First-principles data

Compound & Symmetry & Theory & Remark & RPA stabilisation of the most favourable antiparallel state with respect to the ferromagnet [meV per magnetic atom] \\
\hline
NiOHF & R3m, rhombohedral & derived from the RPA on the spins' coupling (on r²SCAN+U's orbitals) & too small to rank the orders & 0.0 \\